Calculated properties

Formula & Space group & System & Functional & Remark & Result \\
\hline
CoCu3Al6 & P3m1 & -1% uniaxial strain along [1-100] & EAM (force field) & - & energy relative to the unstrained cell 0.131 meV/atom; uniaxial stress, positive in tension -0.311 GPa \\
Ba3HfMn2O9 & P-3m1 & +3% shear strain between [0001] and [11-20] & PET-OMat-S (machine-learned potential) & - & energy relative to the unstrained cell 3.369 meV/atom; shear stress 2.694 GPa \\
tantalum diarsenide (TaAs2) & C2/m & +1.5% shear strain between [010] and [001] & WC & - & energy relative to the unstrained cell 1.323 meV/atom; shear stress 1.595 GPa \\
ordered AgCuAl0.5In0.5GaSe2Te2 & C2 & +2% biaxial strain in the (100) plane, other dimensions held & r²SCAN & - & energy relative to the unstrained cell 7.610 meV/atom; mean in-plane stress, positive in tension 2.231 GPa \\
rhombohedral potassium metaniobate & R3m & -1.5% biaxial strain in the (11-20) plane & r²SCAN+D3(BJ) & - & energy relative to the unstrained cell 4.986 meV/atom; mean in-plane stress, positive in tension -4.340 GPa \\
1T-SnSe2 & P-3m1 & -0.75% biaxial strain in the (10-10) plane & rev-vdW-DF2 & - & energy relative to the unstrained cell 0.709 meV/atom; mean in-plane stress, positive in tension -0.545 GPa \\
TiAl2 & I41/amd & -2.4% biaxial strain in the (100) plane & EAM (force field) & - & energy relative to the unstrained cell 11.93 meV/atom; mean in-plane stress, positive in tension -5.044 GPa \\
CaWO4 & I41/a & +3% uniaxial strain along [001], other dimensions held & GGA-PBEsol & - & energy relative to the unstrained cell 3.435 meV/atom; uniaxial stress, positive in tension 3.492 GPa \\
Sb2Se2Te & R3m & +1.2% shear strain between [11-20] and [0001] & PET-OMAD-S+D3(BJ) (machine-learned potential) & - & energy relative to the unstrained cell 0.411 meV/atom; shear stress 0.431 GPa \\
h-boron nitride & P63/mmc & -3% biaxial strain in the (0001) plane & GFN1-xTB (tight binding) & - & energy relative to the unstrained cell 61.32 meV/atom; mean in-plane stress, positive in tension -38.22 GPa \\
NbRuFeIn & F-43m & +3% biaxial strain in the (001) plane & MACE-MPA-0 (machine-learned potential) & - & energy relative to the unstrained cell 23.53 meV/atom; mean in-plane stress, positive in tension 7.688 GPa \\
ordered Sc0.75Al0.25N & P2/m & -0.75% biaxial strain in the (100) plane & GGA-PBEsol & - & energy relative to the unstrained cell 1.924 meV/atom; mean in-plane stress, positive in tension -3.735 GPa \\
NbWTe4 & - & 2D slab, +1% uniaxial strain in its plane, at right angles to a shortest lattice vector & PET-OMAD-S (machine-learned potential) & - & energy relative to the unstrained cell 0.683 meV/atom; uniaxial stress, positive in tension 0.591 N/m \\
In3GaSe4 & P3m1 & -1.6% uniaxial strain along [11-20] & PET-OMat-S+D3(BJ) (machine-learned potential) & - & energy relative to the unstrained cell 1.360 meV/atom; uniaxial stress, positive in tension -0.988 GPa \\
Cr2Hf2C3 & R3m & +2% biaxial strain in the (10-10) plane, other dimensions held & GGA-PBEsol & - & energy relative to the unstrained cell 14.11 meV/atom; mean in-plane stress, positive in tension 9.680 GPa \\
CaZrSeO6 & P312 & -0.8% biaxial strain in the (11-20) plane & PET-OMAD-S+D3(BJ) (machine-learned potential) & - & energy relative to the unstrained cell 0.762 meV/atom; mean in-plane stress, positive in tension -1.277 GPa \\
scheelite-type NaO4I & I41/a & +1% biaxial strain in the (001) plane, other dimensions held & GGA-PBEsol & - & energy relative to the unstrained cell 0.272 meV/atom; mean in-plane stress, positive in tension 0.702 GPa \\
nickel titanium trioxide (NiTiO3) & R32 & -4.5% biaxial strain in the (0001) plane & SevenNet-l3i5 (machine-learned potential) & not the ground state & energy relative to the unstrained cell 40.02 meV/atom; mean in-plane stress, positive in tension -14.45 GPa \\
hcp elemental iron & - & +3% uniaxial strain along [1-100] & PET-OMat-S (machine-learned potential) & - & energy relative to the unstrained cell 8.701 meV/atom; uniaxial stress, positive in tension 8.717 GPa \\
Zr3Ir2Cu & Cmmm & -4.5% uniaxial strain along [001], other dimensions held & r²SCAN & doubtful & energy relative to the unstrained cell 30.21 meV/atom \\
Nb5Ag2 & I4/mmm & -1.2% biaxial strain in the (110) plane & PET-OMat-S (machine-learned potential) & - & energy relative to the unstrained cell 2.877 meV/atom; mean in-plane stress, positive in tension -2.179 GPa \\
GeS2 & I-42d & +2% biaxial strain in the (100) plane, other dimensions held & MACE-MPA-0 (machine-learned potential) & - & energy relative to the unstrained cell 3.860 meV/atom; mean in-plane stress, positive in tension 1.173 GPa \\
CaLiGa3 & I-4m2 & -4.5% uniaxial strain along [100], other dimensions held & PET-OMAD-S (machine-learned potential) & - & energy relative to the unstrained cell 9.898 meV/atom; uniaxial stress, positive in tension -3.717 GPa \\
Pd5Ni4 & Immm & -2% uniaxial strain along [100] & MEAM (force field) & - & energy relative to the unstrained cell 3.343 meV/atom; uniaxial stress, positive in tension -4.228 GPa \\
Sc6SeTe8 & P3m1 & +2% biaxial strain in the (0001) plane & r²SCAN+rVV10 & - & energy relative to the unstrained cell 6.403 meV/atom; mean in-plane stress, positive in tension 1.753 GPa \\
YAuOS & Cmme & -1% biaxial strain in the (001) plane & r²SCAN & - & energy relative to the unstrained cell 2.058 meV/atom; mean in-plane stress, positive in tension -1.808 GPa \\
Ag5Au2 & I4/mmm & -2% biaxial strain in the (100) plane & SevenNet-l3i5 (machine-learned potential) & - & energy relative to the unstrained cell 4.807 meV/atom; mean in-plane stress, positive in tension -2.092 GPa \\
Cs6TeSO8F2 & F-43m & +3% biaxial strain in the (111) plane, other dimensions held & PET-OMAD-S (machine-learned potential) & - & energy relative to the unstrained cell 6.379 meV/atom; mean in-plane stress, positive in tension 1.323 GPa \\
cubic perovskite SrNbO3 & - & +1.6% biaxial strain in the (111) plane, other dimensions held & CHGNet 0.3.0 (machine-learned potential) & - & energy relative to the unstrained cell 5.953 meV/atom; mean in-plane stress, positive in tension 4.289 GPa \\
wurtzite GaP & P63mc & +1.12% shear strain between [1-100] and [11-20] & SevenNet-0 (machine-learned potential) & - & energy relative to the unstrained cell 0.234 meV/atom; shear stress 0.324 GPa \\
TaAg8 & I4/mmm & -0.8% biaxial strain in the (001) plane & PET-OMat-S (machine-learned potential) & - & energy relative to the unstrained cell 0.039 meV/atom; mean in-plane stress, positive in tension -0.102 GPa \\
Ta11W & Cmmm & +1.5% biaxial strain in the (001) plane & EAM (force field) & - & energy relative to the unstrained cell 6.011 meV/atom; mean in-plane stress, positive in tension 3.622 GPa \\